HSE06 run on tetragonal Sc2AuIn (P4/mmm), 2 GPa finished: lowest optical phonon at the zone centre (negative if imaginary) = 73.15 cm⁻¹
rev-vdW-DF2 run on CdZnSSe (P-6m2) finished: formation energy = -0.51 eV/atom
PBEsol run on orthorhombic CoCu5 (Cmmm) finished: net magnetic moment = 0.20 μB/atom
r2SCAN run on monoclinic YInGe2O7 (C2), biaxial ε_∥ = +1%, (001) plane finished: longest distance from O to its first shell of neighbours = 1.769 Å, strain normal to the (001) plane = -1.130 %
PET-OMat-S (machine-learned potential) run on Sr4MgTe5 (I4/mmm) finished: lowest optical phonon at the zone centre (negative if imaginary) = -108.8 cm⁻¹
PBEsol run on tetragonal RuNi3 (I4/mmm) finished: volume = 11.1 Å³/atom
TM run on rhombohedral Nb2Mo3 (R-3m), 4 GPa finished: volume = 16.1 Å³/atom
PBEsol run on orthorhombic LaRhNi (Imma) finished: lowest optical phonon at the zone centre (negative if imaginary) = 88.93 cm⁻¹, electron-phonon coupling constant λ = 0.349, electrons' mean free path at 300 K = 4.339 nm